{"compound": "MgCdTi2O6", "space_group": "R3", "system": "uniaxial strain ∥ [1-100]: +1.2%", "method": "GGA-PBE", "atomic volume [Å3/atom]": 11}
{"compound": "TiVCo2Si2", "space_group": "Pmn21", "system": "under biaxial strain of +0.75% in the (001) plane", "method": "GGA-PBE", "computed bandgap energy [eV]": 0.0}
{"compound": "Sn2S3Se", "space_group": "P3m1", "system": "-0.5% biaxial strain in the (0001) plane", "method": "GW (G0W0 from LDA)", "computed bandgap energy [eV]": 0.9}
{"compound": "Ge2SSe3", "space_group": "C2", "method": "HSE06+D3(BJ)", "computed bandgap energy [eV]": 2.4}
{"compound": "HgSiNAs", "space_group": "P3m1", "method": "MACE-MPA-0 (machine-learned potential)", "bulk elastic modulus [GPa]": 86}
{"compound": "TaNbW2As8", "space_group": "Cm", "system": "under biaxial strain of -3% in the (100) plane", "method": "GGA-PBE", "density of states N(E) averaged over approximately EF ± 0.4 eV [states/eV per atom]": 0.313}
{"compound": "Al2TeS", "space_group": "R-3m", "method": "r²SCAN", "density of states N(E) averaged over approximately EF ± 0.2 eV [states/eV per atom]": 0.450, "average electron speed at the Fermi level [10⁵ m/s]": 7.397}
{"compound": "Ta5NbN3", "space_group": "Cm", "method": "r²SCAN", "density of states N(E) averaged over approximately EF ± 0.2 eV [states/eV per atom]": 0.324}
{"compound": "Sc2BiFeO6", "space_group": "Cm", "method": "GGA-PBE", "effective mass of electrons [m_0]": 5.09}
{"compound": "Sn3Se4S2", "system": "sheet, +1% uniaxial strain in its plane, at right angles to a shortest lattice vector", "method": "HSE06@PBE", "computed bandgap energy [eV]": 1.7}
{"compound": "HfSi5C6", "space_group": "P3m1", "method": "GGA-PBEsol", "formation energy from the elements [eV atom⁻¹]": -0.2}
{"compound": "SnGe3O8", "space_group": "C2/m", "system": "+0.5% biaxial strain in the (001) plane", "method": "rigid-ion Morse (force field)", "atomic volume [Å3/atom]": 10}
{"compound": "MnFe2Ni3", "space_group": "C2/m", "system": "under biaxial strain of -1.5% in the (100) plane", "method": "LDA", "computed bandgap energy [eV]": 0.0}
{"compound": "NbTaN2", "space_group": "P-6m2", "method": "GGA-PBEsol", "density of states N(E) averaged over approximately EF ± 0.2 eV [states/eV per atom]": 0.083}
{"compound": "hcp Tl", "system": "under biaxial strain of +0.5% in the (0001) plane", "method": "GGA-PBE", "remark": "doubtful: the k-mesh, or the interpolation on it, may be too coarse; without LO-TO splitting", "highest phonon wavenumber at q = 0 (without LO–TO splitting) [cm⁻¹]": 80}
{"compound": "wurtzite GaP", "space_group": "P63mc", "system": "+1.5% biaxial strain in the (0001) plane", "method": "GGA-PBEsol", "effective mass of electrons [m_0]": 0.17, "experimental value": "GaP (F-43m): electron mass 0.25 m_e (n-type, cyclotron mass, B along [100], pulsed-field cyclotron resonance)"}
{"compound": "Y5Bi3", "space_group": "P63/mcm", "system": "using the Y5Sb3 cell parameters", "method": "GGA-PBEsol", "computed bandgap energy [eV]": 0.0}
{"compound": "Hg2SSe", "space_group": "P3m1", "system": "under biaxial strain of -3.6% in the (0001) plane", "method": "GGA-PBEsol", "relative change in the (0001) interplanar spacing [%]": 3.465}
{"compound": "Cd4Zn4STe7", "space_group": "Cm", "method": "MACE-MPA-0+D3(BJ) (machine-learned potential)", "bulk elastic modulus [GPa]": 45}
{"compound": "Cu3TaTe4", "space_group": "P-43m", "method": "GGA-PBE", "formation energy from the elements [eV atom⁻¹]": -0.3}
{"compound": "TaNbC2", "space_group": "P-6m2", "system": "(0001)-plane biaxial strain: -2.4%, cell clamped out of plane", "method": "GGA-PBEsol", "density of states N(E) averaged over approximately EF ± 0.2 eV [states/eV per atom]": 0.719, "average electron speed at the Fermi level [10⁵ m/s]": 3.798}
{"compound": "GeSi5", "space_group": "I-4m2", "system": "under biaxial strain of -1% in the (110) plane", "method": "GGA-PBEsol", "computed bandgap energy [eV]": 0.3}
{"compound": "Hf3Ti2Ga3", "space_group": "P63/mcm", "system": "(0001)-plane biaxial strain: +2.4%, cell clamped out of plane", "method": "LDA", "computed bandgap energy [eV]": 0.0}
{"compound": "alpha-GeTe", "space_group": "R3m", "system": "+1.6% biaxial strain in the (0001) plane, other dimensions held", "method": "GGA-PBE", "wavenumber of the lowest-lying optical phonon at the Brillouin zone centre (negative if imaginary) [cm⁻¹]": 81.61}